DFT results

crystal, space group, system, theory, remark, result
B19 TiAu, Pmma, -, DFT-r2SCAN, doubtful, Hill-averaged shear modulus G_H 54.98 GPa; Hill-averaged Young's modulus 146.6 GPa; VRH Poisson's ratio 0.333; polycrystalline longitudinal sound velocity 4.264 km/s; polycrystalline shear wave velocity 2.135 km/s; Θ_D (elastic) 278.1 K
AgGaSe2, #115, -, optPBE-vdW, -, Hill-averaged shear modulus G_H 15.34 GPa; Hill-averaged Young's modulus 41.68 GPa; elastic constant C11 75.92 GPa; elastic constant C12 24.81 GPa; elastic constant C13 42.44 GPa; elastic constant C33 72.23 GPa
AgIn3SbAsSe2, #25, 1 + 1 superlattice, PET-OMAD-S (machine-learned potential), -, Hill-averaged shear modulus G_H 17.01 GPa; Hill-averaged Young's modulus 45.72 GPa; maximum phonon frequency at Γ (simulation cell) 208.1 cm⁻¹; VRH Poisson's ratio 0.344; polycrystalline longitudinal sound velocity 3.538 km/s; polycrystalline shear wave velocity 1.725 km/s
TiCrAu10, #51, 2 + 2 superlattice, PET-OMat-S (machine-learned potential), -, Hill-averaged shear modulus G_H 26.92 GPa; Hill-averaged Young's modulus 75.33 GPa; VRH Poisson's ratio 0.399; polycrystalline longitudinal sound velocity 3.137 km/s; polycrystalline shear wave velocity 1.284 km/s; Θ_D (elastic) 166.6 K
NbMo5, #12, -, PET-OMat-S (machine-learned potential), -, Hill-averaged shear modulus G_H 99.31 GPa; Hill-averaged Young's modulus 261.2 GPa; maximum phonon frequency at Γ (simulation cell) 257.8 cm⁻¹; VRH Poisson's ratio 0.315; polycrystalline longitudinal sound velocity 6.127 km/s; polycrystalline shear wave velocity 3.184 km/s
BaSrAu2Si2, #187, 1 + 1 superlattice, SevenNet-l3i5 (machine-learned potential), -, Hill-averaged shear modulus G_H 19.91 GPa; Hill-averaged Young's modulus 53.62 GPa; elastic constant C11 98.90 GPa; elastic constant C12 60.73 GPa; elastic constant C13 41.76 GPa; elastic constant C33 63.55 GPa
Mn5Fe, Cmmm, -, MEAM (force field), -, Hill-averaged shear modulus G_H 41.49 GPa; Hill-averaged Young's modulus 113.3 GPa; maximum phonon frequency at Γ (simulation cell) 201.9 cm⁻¹; VRH Poisson's ratio 0.366; polycrystalline longitudinal sound velocity 5.152 km/s; polycrystalline shear wave velocity 2.368 km/s
Fe2CoAl2Ga2, #35, 2 + 2 superlattice, PET-OMat-S (machine-learned potential), -, Hill-averaged shear modulus G_H 92.02 GPa; Hill-averaged Young's modulus 228.5 GPa; VRH Poisson's ratio 0.241; polycrystalline longitudinal sound velocity 6.427 km/s; polycrystalline shear wave velocity 3.752 km/s; Θ_D (elastic) 524.1 K
InGaAs2, #156, 3 + 3 superlattice, MACE-MPA-0+D3(BJ) (machine-learned potential), -, Hill-averaged shear modulus G_H 24.78 GPa; Hill-averaged Young's modulus 65.34 GPa; VRH Poisson's ratio 0.318; Vickers hardness (empirical model) 3.742 GPa; polycrystalline longitudinal sound velocity 4.161 km/s; polycrystalline shear wave velocity 2.149 km/s
AlGaN2, P3m1, 3 + 3 superlattice, DFT-r2SCAN, -, Hill-averaged shear modulus G_H 120.9 GPa; Hill-averaged Young's modulus 302.9 GPa; VRH Poisson's ratio 0.253; Vickers hardness (empirical model) 18.26 GPa; polycrystalline longitudinal sound velocity 8.780 km/s; polycrystalline shear wave velocity 5.050 km/s
LaPd2SbAs, #129, -, PET-OMat-S (machine-learned potential), -, Hill-averaged shear modulus G_H 19.90 GPa; Hill-averaged Young's modulus 55.93 GPa; elastic constant C11 130.1 GPa; elastic constant C12 77.72 GPa; elastic constant C13 82.56 GPa; elastic constant C33 143.3 GPa
Ta2Nb5V5, #13, 2 + 2 superlattice, PET-OMat-S (machine-learned potential), -, Hill-averaged shear modulus G_H 28.34 GPa; Hill-averaged Young's modulus 80.57 GPa; VRH Poisson's ratio 0.421; polycrystalline longitudinal sound velocity 4.780 km/s; polycrystalline shear wave velocity 1.763 km/s; Θ_D (elastic) 234.5 K
Hf3Ti3Al2, #25, 1 + 1 superlattice, MACE-MPA-0 (machine-learned potential), -, Hill-averaged shear modulus G_H 52.47 GPa; Hill-averaged Young's modulus 137.3 GPa; maximum phonon frequency at Γ (simulation cell) 250.7 cm⁻¹; VRH Poisson's ratio 0.308; polycrystalline longitudinal sound velocity 4.806 km/s; polycrystalline shear wave velocity 2.530 km/s
TaAgCu2, #139, -, EAM (force field), -, Hill-averaged shear modulus G_H 32.13 GPa; Hill-averaged Young's modulus 88.52 GPa; maximum phonon frequency at Γ (simulation cell) 218.1 cm⁻¹; VRH Poisson's ratio 0.378; polycrystalline longitudinal sound velocity 3.717 km/s; polycrystalline shear wave velocity 1.649 km/s
LaCuZn2Ge, Imm2, -, PET-OMat-S (machine-learned potential), -, Hill-averaged shear modulus G_H 37.27 GPa; Hill-averaged Young's modulus 96.50 GPa; maximum phonon frequency at Γ (simulation cell) 203.6 cm⁻¹; VRH Poisson's ratio 0.295; polycrystalline longitudinal sound velocity 4.258 km/s; polycrystalline shear wave velocity 2.297 km/s
ZnCN2, #166, -, rVV10, -, Hill-averaged shear modulus G_H 31.52 GPa; Hill-averaged Young's modulus 86.47 GPa; elastic constant C11 143.5 GPa; elastic constant C12 66.66 GPa; elastic constant C13 75.27 GPa; elastic constant C33 376.4 GPa
TiNbAl2, #123, 2 + 2 superlattice, BEEF-vdW, doubtful, Hill-averaged shear modulus G_H 67.46 GPa; VRH Poisson's ratio 0.279; polycrystalline longitudinal sound velocity 6.700 km/s; polycrystalline shear wave velocity 3.710 km/s; Θ_D (elastic) 483.4 K
Ba2CuAgSb2, #164, 2 + 2 superlattice, PET-OMat-S (machine-learned potential), -, Hill-averaged shear modulus G_H 25.40 GPa; Hill-averaged Young's modulus 63.04 GPa; VRH Poisson's ratio 0.241; polycrystalline longitudinal sound velocity 3.484 km/s; polycrystalline shear wave velocity 2.035 km/s; Θ_D (elastic) 213.6 K
NiAu2Zn, #123, -, PET-OMat-S (machine-learned potential), -, Hill-averaged shear modulus G_H 39.99 GPa; Hill-averaged Young's modulus 109.6 GPa; elastic constant C11 190.9 GPa; elastic constant C12 107.6 GPa; elastic constant C13 127.6 GPa; elastic constant C33 161.4 GPa
YLuLa6O2, Pmma, 2 + 2 superlattice, SevenNet-l3i5 (machine-learned potential), -, Hill-averaged shear modulus G_H 16.17 GPa; Hill-averaged Young's modulus 44.07 GPa; VRH Poisson's ratio 0.363; polycrystalline longitudinal sound velocity 3.338 km/s; polycrystalline shear wave velocity 1.547 km/s; Θ_D (elastic) 171.3 K
Pd3CuAgSb, #47, 1 + 1 superlattice, PET-MAD-S 1.6 (machine-learned potential), -, Hill-averaged shear modulus G_H 40.52 GPa; Hill-averaged Young's modulus 109.6 GPa; VRH Poisson's ratio 0.352; polycrystalline longitudinal sound velocity 4.077 km/s; polycrystalline shear wave velocity 1.946 km/s; Θ_D (elastic) 259.5 K
Hg2BiSbAs2, #6, 1 + 1 superlattice, PET-OMAD-S (machine-learned potential), -, Hill-averaged shear modulus G_H 10.53 GPa; Hill-averaged Young's modulus 27.60 GPa; VRH Poisson's ratio 0.310; polycrystalline longitudinal sound velocity 2.046 km/s; polycrystalline shear wave velocity 1.073 km/s; Θ_D (elastic) 119.6 K
Co2PtNi3, Amm2, -, SevenNet-0 (machine-learned potential), -, Hill-averaged shear modulus G_H 73.25 GPa; Hill-averaged Young's modulus 199.0 GPa; VRH Poisson's ratio 0.358; polycrystalline longitudinal sound velocity 5.368 km/s; polycrystalline shear wave velocity 2.522 km/s; Θ_D (elastic) 371.7 K
Rh2SnSiS2, #4, 2 + 2 superlattice, MACE-MPA-0 (machine-learned potential), -, Hill-averaged shear modulus G_H 47.32 GPa; Hill-averaged Young's modulus 125.1 GPa; maximum phonon frequency at Γ (simulation cell) 380.7 cm⁻¹; VRH Poisson's ratio 0.322; polycrystalline longitudinal sound velocity 5.241 km/s; polycrystalline shear wave velocity 2.688 km/s
Ta4WRu, #123, -, MACE-MPA-0 (machine-learned potential), -, Hill-averaged shear modulus G_H 92.51 GPa; Hill-averaged Young's modulus 250.5 GPa; elastic constant C11 426.4 GPa; elastic constant C12 226.3 GPa; elastic constant C13 212.1 GPa; elastic constant C33 420.3 GPa
CrGeO2, #166, -, PET-OMat-S (machine-learned potential), -, Hill-averaged shear modulus G_H 62.10 GPa; Hill-averaged Young's modulus 161.1 GPa; elastic constant C11 222.3 GPa; elastic constant C12 81.53 GPa; elastic constant C13 60.57 GPa; elastic constant C33 354.4 GPa
InBiTe2, #166, -, DFT-PBEsol, -, Hill-averaged shear modulus G_H 22.82 GPa; Hill-averaged Young's modulus 56.96 GPa; elastic constant C11 70.25 GPa; elastic constant C12 17.66 GPa; elastic constant C13 29.09 GPa; elastic constant C33 48.42 GPa
SrInBi2, #123, -, PET-MAD-S 1.6 (machine-learned potential), -, Hill-averaged shear modulus G_H 12.62 GPa; Hill-averaged Young's modulus 34.20 GPa; elastic constant C11 51.43 GPa; elastic constant C12 36.21 GPa; elastic constant C13 31.05 GPa; elastic constant C33 53.37 GPa
CuInSeS, Pmm2, 1 + 1 superlattice, DFT-PBEsol, -, Hill-averaged shear modulus G_H 24.23 GPa; Hill-averaged Young's modulus 65.13 GPa; maximum phonon frequency at Γ (simulation cell) 281.3 cm⁻¹; VRH Poisson's ratio 0.344; polycrystalline longitudinal sound velocity 4.356 km/s; polycrystalline shear wave velocity 2.123 km/s
HfTiWAl2Ga, #10, 2 + 2 superlattice, PET-OMat-S (machine-learned potential), -, Hill-averaged shear modulus G_H 79.71 GPa; Hill-averaged Young's modulus 201.0 GPa; VRH Poisson's ratio 0.261; polycrystalline longitudinal sound velocity 5.310 km/s; polycrystalline shear wave velocity 3.021 km/s; Θ_D (elastic) 389.5 K
PdPtSi, #186, -, PET-OMat-S (machine-learned potential), -, Hill-averaged shear modulus G_H 60.43 GPa; Hill-averaged Young's modulus 161.2 GPa; elastic constant C11 271.0 GPa; elastic constant C12 150.0 GPa; elastic constant C13 130.1 GPa; elastic constant C33 163.8 GPa
TaNi3AlGa, #47, 1 + 1 superlattice, PET-OMat-S (machine-learned potential), -, Hill-averaged shear modulus G_H 58.31 GPa; Hill-averaged Young's modulus 157.2 GPa; VRH Poisson's ratio 0.348; polycrystalline longitudinal sound velocity 5.060 km/s; polycrystalline shear wave velocity 2.443 km/s; Θ_D (elastic) 349.0 K